Computed values

Au4Ag (R-3m)
functional: RPBE
electronic DOS in a window of about ±0.2 eV centered on the Fermi energy: 0.282 states/eV per atom

monoclinic ordered Sn₀.₂₅Ge₀.₂₅Si₀.₅O₂ (C2, no. 5), +1.6% uniaxial strain parallel to [100]
functional: PBE+D3(BJ)
m_h* (harmonic average over directions): 2.762 m0

hexagonal BaSe₃V (P6₃/mmc, no. 194), ferromagnetic (0001) sheets with alternating magnetization
functional: MS2
net magnetic moment μ: 0.00 μ_B/atom

ReS₄V, 2D sheet
functional: PBEsol+SOC
VBM depth below vacuum: 5.66 eV

rhombohedral Ga₃In₃O₁₂W (R3, no. 146)
functional: PBE
theoretical energy band gap: 1.89 eV

BiMnSbTe₄, 2D sheet, biaxially strained in plane by +3.6%
functional: HSE06
conduction band minimum below the vacuum level: 4.44 eV

Hf2Sn3O10 (R-3m)
functional: PBE
atomic volume: 11.2 Å³/atom

orthorhombic ordered Ti₀.₅Zr₀.₅WSi₂ (Pmm2, no. 25)
functional: SevenNet-l3i5 (machine-learned potential)
ΔH_f: -0.32 eV atom⁻¹